r2SCAN predicts that NiScLiSi (F$\bar{4}$3m, #216) has an elastic modulus C$_{44}$ of 94.24 GPa, an isotropic Poisson ratio (VRH) of 0.218, a longitudinal sound velocity v$_{l}$ (polycrystalline) of 7.189 km/s, a shear sound speed (polycrystalline) of 4.317 km/s and a Debye temperature (elastic) of 603.3 K.
HSE06 gives Al$_{2}$Cr$_{3}$NbC$_{2}$ (P3m1, #156) (-3% biaxial strain in the (0001) plane) a calculated energy band gap of 0.0 eV.
r²SCAN+D3(BJ) predicts that Y$_{3}$Ca$_{3}$As$_{2}$PS$_{3}$ (Cm, #8) has a cell volume per atom of 24 Å³/atom.
r2SCAN gives CoFeBi2O8 (Cmmm) (at 3 GPa) an a of 6.476 Å, a lattice parameter b of 6.489 Å, a cell length c of 6.544 Å, a density of 7.980 g/cm^3, an avg. NN distance r$_{NN}$ of 1.918 Å and a minimum first-shell distance around Co of 1.861 Å.
r2SCAN gives Ga$_{2}$HgRhSr (P4/mmm, #123) (on the lattice of SrCoHgGa2) a reflectance (589 nm) of 43.28 %, a refractive index n (λ = 589 nm) of 3.370, an extinction coefficient k at 589 nm of 2.161, a refractive index n (λ = 193 nm) of 1.256 and an extinction coefficient k at 193 nm of 1.818.
vdW-DF-cx gives MnPb$_{2}$Te$_{4}$ (R$\bar{3}$m, #166) a net spin moment of 0.5 μB/atom.
LDA predicts that K2TaNbO6 (Fm-3m) (remark: doubtful) has an energy relative to the Cm phase of 0.580 meV per atom.
GW (G0W0 from PBEsol) predicts that In$_{3}$MgFe (Pm$\bar{3}$m, #221) (remark: not the ground state; doubtful) has a calculated energy band gap of 0.0 eV.